DFT results

Within DFT-r2SCAN, InGa3AsBi3 [Pmm2, No. 25] is found to have a calculated band gap of 0.00 eV.

The (110) surface of CaNbRh2 [P4/mmm] (6.7 Å film) was studied in r2SCAN+D3(BJ), where its calculated band gap equals 0.00 eV.

Within DFT-HSE06, the (100) surface of Al4Ti2Y [I4/mmm, No. 139] (10.3 Å film) is found to have a calculated band gap of 0.00 eV.

Within optB86b-vdW, a (010) slab of AlYO3 (about 11 Å thick (on the ordered crystal's own axes), with Se for the outermost O) is found to have a calculated band gap of 0.82 eV.

The (110) surface of Ni5Pt2Fe3 [P4/mmm, No. 123] (5.5 Å film) was studied in DFT-PBEsol, where its calculated band gap equals 0.00 eV.

The (010) surface of Zn2CdO3 [Cc, No. 9] (15.1 Å film) was studied in DFT-HSE06, where its calculated band gap equals 1.94 eV.

Cd3Zn4MgS2Se2Te4 [P1, No. 1] was studied in MN15, where its calculated band gap equals 3.01 eV.

The (010) surface of BiSn2AgNi3 [Cm, No. 8] (6.3 Å film) was studied in DFT-HSE06, where its calculated band gap equals 0.00 eV.

Ta2VFe [P4/mmm] was studied in DFT-PBEsol, where its calculated band gap equals 0.00 eV.

Within DFT-r2SCAN, the (110) surface of TiTaNbRh [P4mm] (6.7 Å film) is found to have a calculated band gap of 0.00 eV.

The (100) surface of AlTa4Ge [I422, No. 97] (12.5 Å film) was studied in DFT-HSE06, where its calculated band gap equals 0.00 eV.

VCl2I [Cmcm, No. 63] was studied in optPBE-vdW, where its calculated band gap equals 0.00 eV.